Simulation summary

With r2SCAN-D4/SMD//B3LYP-D4 with no outer waters, we obtain for the aqueous conversion of [Zn(H2PO4)(H2O)5]⁺ (octahedral, singlet, ligand bound by 1 phosphoryl O, protonated at phosphoryl O ×2) to [Zn(H2PO4)(H2O)4]⁺ (trigonal bipyramidal, singlet, ligand bound by 1 phosphoryl O, protonated at phosphoryl O ×2) (balanced by liquid water; ligand, in any protonation state: phosphate) (remark: not checked against measurements) a standard Gibbs free energy change at 25 °C of 14.7 kJ/mol.

With LC-ωPBE-D3(BJ)/SMD//B3LYP-D4 with no outer waters, we obtain for the aqueous conversion of [Ti(C5H7O2)(OH)(H2O)3]²⁺ (octahedral, singlet, ligand bound by 2 carbonyl O) to [Ti(C5H7O2)(OH)(H2O)4]²⁺ (pentagonal bipyramidal, singlet, ligand bound by 2 carbonyl O) (balanced by liquid water; ligand, in any protonation state: acetylacetonate) (remark: not checked against measurements) a standard Gibbs free energy change at 25 °C of 33.8 kJ/mol.

With r2SCAN-D4/SMD//B3LYP-D4 with no outer waters, we obtain for the aqueous conversion of [Zn(SO3)(H2O)5] (octahedral, singlet, ligand bound by 1 O) to [Zn(SO3)(H2O)4] (octahedral, singlet, ligand bound by 2 O) (balanced by liquid water; ligand, in any protonation state: sulfite) (remark: not checked against measurements) a standard Gibbs free energy change at 25 °C of 4.6 kJ/mol.

With ωB97M-V/SMD//B3LYP-D4 with no outer waters, we obtain for the aqueous conversion of [Fe(OH)2(H2O)3] (distorted trigonal bipyramidal, quintet) to [Fe(OH)2(H2O)2] (tetrahedral, quintet) (balanced by liquid water) (remark: not checked against measurements) a standard Gibbs free energy change at 25 °C of -2.0 kJ/mol.